Calculated properties

B on Si's site with added H near the interface of nitrided SiO2 on the polar faces of 4H-SiC, Si-face 4H-SiC(0001)/nitrided SiO$_{2}$ interface 1, 3.7 Å on the 4H-SiC side / r²SCAN (remark: one site in one model; this method missed its lab check) / carbon-hydrogen bond length, charge state 0: 1.108 angstrom / ν̃_harm(C-H), charge state 0: 2856 cm^-1 / C-H stretching-mode wavenumber including anharmonicity, charge state 0: 2711 cm^-1 / harmonic C-D bond-stretching wavenumber, charge state q = 0: 2097 cm^-1 / anharmonic C-D LVM wavenumber, q = 0: 2018 cm^-1
vacuum-separated ZrO$_{2}$ (001) slab containing 6 cation layers and constructed from the monoclinic structure (space group P21/c), 2×1, no adsorbates, 1 La_Zr + 1 F_O / 54 Å², dopants in the outermost cation layer / r2SCAN+rVV10 (remark: this method missed its lab check) / relative energy of La at this site vs. the film center (negative if more stable here): -1.803 eV per La
Ir(111)-(2×2) with 0.25 ML of O in fcc sites, C atom (bonded to 3 H and N; one of 8 alike) of intact adsorbed Ti(NMe2)4, coverage = 0.98/nm2 / RPBE ΔSCF on r2SCAN+rVV10 geometries (remark: not checked against measurements; partly dissociated, with a bond stretched by over 18%) / core-level C 1s binding-energy shift (relative to C bonded to 3 H and N in gaseous Ti(NMe2)4, a mean over 8 such atoms, after adding the adsorbate-free surface's work function): -0.69 eV
zircon (ZrSiO$_{4}$), P incorporated on the Si sublattice (P$_{\mathrm{Si}}$), charge -2, spin 1/2, about C1 symmetry, nucleus: O with 1 Si at 1.67 Å and 2 Zr at 2.12 to 2.14 Å, 2.72 Å from the atom with the most spin / HSE06 (remark: this charge is never the stable one) / local p-channel spin population (PAW-sphere projection): 0.006 electrons
bond-breaking step SiH$_{3}$N(CH$_{3}$)$_{2}$* → N(CH$_{3}$)$_{2}$* + SiH$_{3}$* on Co/Si-terminated CoSi(100) with a pre-adsorbed iPr-dad layer of 0.6 nm⁻², 1.56 nm² cell, iPr-dad: 1,4-diisopropyl-1,4-diazabutadiene / rev-vdW-DF2 (remark: this method missed its lab check on clean surfaces' barriers; only an estimate, as no saddle converged; the clean surface's cell may differ in width) / transition-state destabilization relative to the clean surface, both energies referenced to the gas (positive = less stable): 0.16 eV
amorphous indium-zinc oxide (1:3 In:Zn), O atom (bonded to 1 In and 3 Zn; to 1 In and 4 Zn without the defect; 3.06 Å from the defect) at an O vacancy holding two H (charge +2; as one H on metal and a hydroxyl; the missing O was bonded to 1 In and 3 Zn; nearest metals In at 1.9 Å, Zn at 2.2 Å, Zn at 2.2 Å, Zn at 2.3 Å and In at 3.3 Å) / HSE06 on r2SCAN geometries (remark: such values missed their lab check; a learned potential made the glass) / ¹⁷O quadrupole coupling constant (C_Q): 3.05 MHz
rutile stannic oxide (P4$_{2}$/mnm), Al–Al defect pair (Al$_{\mathrm{Sn}}$–Al$_{\mathrm{Sn}}$), charge 0, spin 1, about C1 symmetry, nucleus: Sn with 6 O at 2.02 to 2.23 Å, 3.74 Å from the atom with the most spin / r2SCAN on HSE06 geometries (remark: the isotropic part lacks core polarization) / a$_{iso}$(¹¹⁹Sn): 54.4 MHz / A$_{dip}$(¹¹⁹Sn) (A∥ = A$_{iso}$ + 2A_dip): 2.86 MHz
ZB gallium(III) arsenide, V$_{\mathrm{As}}$-mediated Se$_{\mathrm{As}}$ diffusion, path: the lowest for long-range travel, charge +2 / GGA-PBEsol (remark: the pair may not be bound; a rival form or path lies close; the same calculation in r2SCAN missed its lab check) / migration volume (positive if pressure raises the barrier): 8.6 Å³ / dE_m/dε for in-plane biaxial strain, (001) plane (ε > 0 in tension, min. over orientations): -130 meV/% / biaxial strain sensitivity of the activation energy for migration, (001) plane, tension positive, signed maximum over orientations: 124 meV/% / min. dE_m/dε over orientations (uniaxial stress ∥ [110], tensile ε > 0): -99 meV/% / maximum strain derivative of the migration barrier over orientations, uniaxial stress along [110] (tensile strain positive): 61 meV/%
*CH$_{3}$OH → *CH$_{2}$OH + *H on Rh(111) predosed with fluorine to 11.9 atoms nm⁻², slab cell with a surface area of 1.01 nm² / r2SCAN+rVV10//rev-vdW-DF2 (remark: the same calculation in rev-vdW-DF2 missed its lab check on clean surfaces' barriers; the barrier may be too high, as the path starts above the reactants' lowest state; only an estimate, as no saddle converged; the slab's lower magnetic state isn't used) / E$_{a}$ from the adsorbed reactant: 1.42 eV
interstitial Ni in amorphous Si$_{2}$N$_{2}$O, averaged over the lowest-energy site in each cell / PBEsol on r2SCAN geometries (remark: not checked against measurements; a learned potential made the glass; the guest binds to a flaw of the glass in some cells; inside a band) / (2+/1+) defect level above the top of the valence band: -0.24 eV
AlN (P63mc), P on N's site at the threading mixed (a+c) dislocation, Burgers vector 1/3⟨11-23⟩, line along [0001], glide plane (1-100), lowest core structure found, one defect per 10.0 Å of line / r²SCAN (remark: this method missed its lab check in Si; may not be converged with the cell's size) / E$_{b}$ to the dislocation (E$_{b}$ > 0 attractive), E$_{F}$ − E$_{VBM}$ = 0.9 eV: 4.93 eV / E$_{b}$ to the dislocation (E$_{b}$ > 0 attractive), E$_{F}$ − E$_{VBM}$ = 3.58 eV: 4.45 eV
third transition state in the aqueous cleavage of the Ge-Ge bond of Ge(OH)F2-GeH3 (a cluster model of germanium) by water, 3 further explicit waters, in pure water, associative path; at this point: H transfer / B3LYP-D4/C-PCM / r(Ge–Ge_leaving): 4.402 angstrom / unsigned wavenumber of the imaginary mode: 801 cm^-1